Calculated properties

1. [Co(C$_2$H$_3$N$_3$)(H$_2$O)$_5$]3+ = [Co(C$_2$H$_3$N$_3$)(OH)(H$_2$O)$_4$]2+ + H+ (aqueous), ligand, in any protonation state: 1,2,4-triazole: r²SCAN-D4/SMD//B3LYP-D4 with 12 explicit outer waters (remark: the same calculation in ωB97M-V/SMD missed its lab check; the method's mean absolute error on like measurements is 2.6 log units) acid dissociation constant (pKa) at 25 °C 1.4